Calculated properties

Q: What does HSE06 on r2SCAN geometries give for an O atom (bonded to 1 In, 1 Ga and 2 Zn; 3.22 Å from the defect) at an O vacancy (charge 0; the missing O was bonded to 2 In and 1 Ga; nearest metals In at 1.5 Å, In at 2.0 Å, Ga at 2.9 Å, Ga at 3.2 Å and In at 3.2 Å) in low-density a-InGaZnO4 model with ρ = 5.53 g·cm⁻³ (remark: such values missed their lab check; a learned potential made the glass)?
A: The ¹⁷O C_Q is -2.92 MHz.